| Crystal | Symmetry | Case | Functional | Remark | Result |
|---|---|---|---|---|---|
| Ni$_{2}$Al$_{3}$(02$\bar{2}$1) slab | P$\bar{3}$m1 | outer planes as cut: Ni/Ni/Al/Al2 at depths of 0.0/0.1/0.8/0.9 Å, axes: 4.0 × 4.0 × 4.9 Å | optB88-vdW//rev-vdW-DF2 | not checked against measurements | surface energy (at mid-range chemical potentials) 2.34 J/m2 |
| Al$_{3}$Ti(103) slab | I4/mmm | outer planes as cut: Al/Al/Ti/Al at depths of 0.0/0.6/1.1/1.7 Å, axes: 3.8 × 3.8 × 8.6 Å | rev-vdW-DF2 | not checked against measurements | surface energy (at mid-range chemical potentials) 1.86 J/m2; surface energy (Al-poor limit) 1.90 J/m2; surface energy (Al-rich limit) 1.81 J/m2 |